Simulation summary

At the PET-OMat-S (machine-learned potential) level, Rb3TaSeTe3 (R3m) shows an E_form of -0.9 eV atom⁻¹. According to DFT (r2SCAN), Cd1 Mg1 S1 Se1 (Pc, monoclinic) has an E_form of -1.1 eV atom⁻¹. At the DFT (r2SCAN) level, Au1 Br4 Cs5 (I4/mmm, tetragonal) shows an E_form of -1.8 eV atom⁻¹. According to DFT (PBEsol), BaPtAs2O8 (C2/m) has an E_form of -1.5 eV atom⁻¹. At the SCAN+rVV10 level, Te4Sb3AsBr4 (Cm) shows an E_form of -0.4 eV atom⁻¹. At the optB88-vdW level, In1 La1 Se3 (Pnma, orthorhombic) (remark: doubtful: it includes the strain energy of another functional's geometry) shows an E_form of -1.3 eV atom⁻¹. At the DFT (PBEsol) level, Be3 Se4 Zn1 (P-43m, cubic) shows an E_form of -0.7 eV atom⁻¹. According to rVV10, H4 I3 N1 Sn1 (R3, rhombohedral) (remark: doubtful: it includes the strain energy of another functional's geometry) has an E_form of -0.6 eV atom⁻¹. At the WC level, As2 Ba2 Sr1 (P-3m1, trigonal) shows an E_form of -1.2 eV atom⁻¹. At the TM level, Cr1 F6 In1 Sn1 (P3, trigonal) (remark: doubtful: it includes the strain energy of another functional's geometry) shows an E_form of -2.4 eV atom⁻¹. At the r²SCAN+SOC level, Al1 Mg1 Y1 Zn2 (I-4m2, tetragonal) shows an E_form of -0.4 eV atom⁻¹. According to r²SCAN+SOC, Mg2 Sn1 Te5 Zn2 (Imm2, orthorhombic) has an E_form of -0.6 eV atom⁻¹. At the DFT (r2SCAN) level, Hg1 Pb1 S1 Se1 (P3m1, trigonal) shows an E_form of -0.4 eV atom⁻¹. According to DFT (PBEsol), Al1 Ga1 In1 Sb3 (Imm2, orthorhombic) has an E_form of -0.1 eV atom⁻¹. According to r²SCAN+SOC, Ag1 Mo1 Ta1 W1 (Cmm2, orthorhombic) has an E_form of 0.3 eV atom⁻¹. At the DFT-LDA level, Si3 Te4 (R-3m, rhombohedral) shows an E_form of 0.1 eV atom⁻¹. According to DFT (PBEsol), Al3 In1 N3 Sb1 (Pm, monoclinic) has an E_form of -0.5 eV atom⁻¹. At the DFT-LDA level, In5P4As (Imm2) shows an E_form of -0.2 eV atom⁻¹. According to DFT (PBEsol), ScIn2Ga2N5 (R3m) has an E_form of -0.5 eV atom⁻¹. At the DFT (PBEsol) level, Ag3 Au2 Cu1 Sn2 (Amm2, orthorhombic) shows an E_form of 0.0 eV atom⁻¹. At the r²SCAN+rVV10 level, Al1 Ge1 Te3 (P-31m, trigonal) shows an E_form of -0.3 eV atom⁻¹. According to DFT (r2SCAN), ScMg3 (P63/mmc) has an E_form of 0.0 eV atom⁻¹. At the hybrid DFT (HSE06) level, Ag4 Pd1 Yb1 (F-43m, cubic) shows an E_form of -0.2 eV atom⁻¹. According to DFT (PBEsol), Br3 P1 Sr3 (Pm-3m, cubic) has an E_form of -1.9 eV atom⁻¹. According to MACE-MPA-0 (machine-learned potential), Bi1 Ca1 Sn2 (P4/mmm, tetragonal) has an E_form of -0.4 eV atom⁻¹. According to MACE-MPA-0 (machine-learned potential), Ag2Pd2SnSb (P4mm) has an E_form of -0.2 eV atom⁻¹. At the DFT (PBEsol) level, strontium digermanide (SrGe2) (R-3m, rhombohedral) shows an E_form of -0.5 eV atom⁻¹. According to hybrid DFT (HSE06), In5Al2Sb7 (R3m) (remark: doubtful: it includes the strain energy of another functional's geometry) has an E_form of -0.2 eV atom⁻¹. According to DFT (r2SCAN), SrMg5P4 (P-3m1) has an E_form of -1.0 eV atom⁻¹. According to r²SCAN+SOC, Au4 Mo1 Ru4 Ta3 (Imm2, orthorhombic) (remark: doubtful: it includes the strain energy of another functional's geometry) has an E_form of -0.1 eV atom⁻¹. According to r²SCAN+D3(BJ)-ATM, Cl6 Cs1 In1 K1 Li1 (P3m1, trigonal) has an E_form of -2.0 eV atom⁻¹. According to rVV10, Cl4 Se3 Te1 Zr2 (Cm, monoclinic) has an E_form of -1.4 eV atom⁻¹.